With DFT (PBEsol), we obtain for TaRu (space group P4/mmm) (-1% biaxial strain in the (001) plane) a calculated electronic band gap of 0.00 eV.